compound  symmetry  functional  remark  ΔE_mix vs. Pm-3m SrTiO3 and Pm-3m SrZrO3 [meV atom⁻¹]
Sr2ZrTiO6  No. 123  LDA  doubtful: it includes the strain energy of another functional's geometry  17.57